First-principles data

When Ti(NH2)F3(a) → TiF3(a) + NH2(a), TiN(100), N/Ti termination is calculated with harmonic transition-state theory on r2SCAN+rVV10//rev-vdW-DF2 (remark: the same calculation in rev-vdW-DF2 missed its lab check on barriers), the log10 of the rate constant of the forward reaction in s⁻¹ at 200 °C is -7.8, the log10 of the rate constant of the forward reaction in s⁻¹ at 300 °C is -4.0, the log10 of the rate constant of the forward reaction in s⁻¹ at 400 °C is -1.4 and the log10 of the reverse rate constant in s⁻¹ at 300 °C, per site at unit coverages is 11.0.
We ran HSE06 on r2SCAN geometries on an O atom (bonded to 3 In and 1 Zn; 3.52 Å from the defect) at interstitial H (charge -1; as a hydroxyl; nearest metals Zn at 2.6 Å, Zn at 2.7 Å, In at 2.7 Å, Ga at 3.1 Å and Ga at 3.3 Å) in amorphous-phase InGaZnO4 (remark: such values missed their lab check; a learned potential made the glass; metals trap two of the electrons, and in HSE06 such forms are almost never as stable as charge +1; includes a lasting rearrangement of the glass) and found that its C_Q (e²qQ/h) of ¹⁷O is 2.16 MHz.
We ran r2SCAN+rVV10 on the reaction AsH3(g) → AsH2* + H* (dissociative adsorption) at the two atoms of one dimer (bare Si and bare Si) on clean Si(001)-2×1 with a single P atom at the nearest non-bonded equivalent surface site (A = 2.36 nm² per surface cell) and found that its R(As-Si) in the transition-state geometry, new bond is 2.40 Å, its R(H-Si) in the transition-state geometry, new bond is 2.19 Å, its TS bond length of the As–H bond that is cleaved is 1.63 Å and its lower bound on the imaginary mode frequency at the first-order saddle point is 829 1/cm.
We ran transition-state theory on r2SCAN+rVV10 on the reaction [C4H9S]* + Ru(EtCp)2 → EtCp* + [C4H9S]Ru(EtCp) (Ru(EtCp)2 = bis(ethylcyclopentadienyl)ruthenium) at a full inhibitor layer of butanethiol (bound by BuSH + OH* → C4H9S* + H2O; 3.1 per nm²), less one molecule per cell, on amorphous Ta2O5 with 4.7 OH per nm² (1.27 nm² cell, gas at 10 Pa) (remark: not checked against measurements; from a constrained structure, not a true saddle; one patch of a glass that a learned potential made; the products lie above the transition state; the slab has a lower form; with estimated vibrations) and found that its log10 of the prefactor of the reaction from the adsorbed state in s⁻¹ at 250 °C is 12.0 and its log10 of the rate constant from the adsorbed state in s⁻¹ at 250 °C is -10.7.
We ran a collision-limit estimate on r2SCAN-D4//PBE0-D3(BJ) on the gas-phase reaction TaMeCl4 → TaCl4 + Me (remark: not checked against measurements) and found that its log10(k∞,max/s⁻¹) at 200 °C is -5.7, its log10(k∞,max/s⁻¹) at 300 °C is -1.6 and its log10(k∞,max/s⁻¹) at 400 °C is 1.3.
When polar orthorhombic (Pca21) ZrO2 with Ce on 6.25% of the cation sites ((111) film at -3% biaxial strain, one quasi-random Zr30Ce2O64 cell, uniform polarization reversal with the polar and spacer layers swapping roles) is calculated with HSE06 on r2SCAN+rVV10 geometries, the calculated bandgap (at the transition state) is 4.15 eV.
We ran HSE06 on r2SCAN geometries on an O atom (of a hydroxyl; neighbours Zn at 2.11 Å (which has 5 O), In at 2.19 Å (6 O), In at 2.40 Å (6 O); H at 0.972 Å; 0.97 Å from the defect) at interstitial H (charge -1; as a hydroxyl; nearest metals Zn at 2.2 Å, Zn at 2.4 Å, In at 2.6 Å, In at 2.6 Å and In at 2.7 Å) in amorphous oxide of In and Zn in the atomic ratio 1:1 (remark: such values missed their lab check; a learned potential made the glass; metals trap two of the electrons, and in HSE06 such forms are almost never as stable as charge +1; includes a lasting rearrangement of the glass) and found that its C_Q (e²qQ/h) of ¹⁷O is -5.63 MHz and its electric field gradient asymmetry parameter is 0.32.
We ran r2SCAN+rVV10 on a full inhibitor layer of hexafluoroacetylacetone (enol) (bound by Hhfac + OH* → C5HO2F6* + H2O) on methylated amorphous SiO2 (a model of SiOCH), with 2.8 Si-CH3 and 1.4 OH per nm² (1.45 nm² cell, 0.7 molecules per nm²) (remark: another form might fill its gaps; one patch of a glass that a learned potential made; the slab may have a lower form; this layer may not form) and found that its HOMO level of the slab relative to vacuum is -7.12 eV and its conduction-band edge of the slab with respect to the vacuum level is -3.78 eV.
When nitrogen substituting for oxygen in amorphous In2O3 (on a threefold O site with In neighbors at 2.09, 2.10 and 2.17 Å in the pristine host, Fermi energy at the conduction band edge, with respect to ½N2 and ½O2) is calculated with HISS (remark: a learned potential made the glass; not checked against measurements, and a related check on crystals missed; one site in one model), the defect formation energy, q = +1 is 6.14 eV and the defect formation energy, q = -1 is 4.63 eV.
When randomly placed O atoms on N sites in ZrN (space group Fm-3m) (5.8 per 100 lattice sites, or 12% of the N sites, atoms at rest, averaged over directions) is calculated with r2SCAN + Kubo-Greenwood on PBEsol geometries (remark: not checked against measurements), the residual electrical resistivity is 13.5 μΩ·cm and the concentration-normalised residual resistivity of the defects is 2.3 μΩ cm per % of sites.
When BaTiO3 (space group P4mm) (tetragonal perovskite structure, in tension along [100], other stresses relaxed) is calculated with r2SCAN (remark: in r2SCAN the structure is unstable, or nearly so, even before it's strained), the strain energy at 1% tensile strain is 0.9 meV atom⁻¹, the strain energy at 2.5% tensile strain is 5.3 meV atom⁻¹, the strain energy at 5% tensile strain is 19.8 meV atom⁻¹, the strain energy at 7.5% tensile strain is 41.7 meV atom⁻¹, the strain energy at 10% tensile strain is 69.3 meV atom⁻¹ and the strain energy at 12.5% tensile strain is 101.3 meV atom⁻¹.
When V_O–H complex near the a-Al2O3/a-In3GaZn2O8 interface (at a depth of 2.6 Å in amorphous In3GaZn2O8 from interface 1) is calculated with HSE06 (remark: one site in one model; the passivant doesn't stay bonded at the defect), the total spin magnetic moment (q = +2) is 1 Bohr magnetons, the closest-neighbor bond length of the H atom, to O, charge state +2 is 0.982 Å, the IAO charge on the hydrogen atom (q = +2) is 0.37 e and the largest Hirshfeld-projected spin on any one atom, an In atom, charge state +2 is 0.52 Bohr magnetons.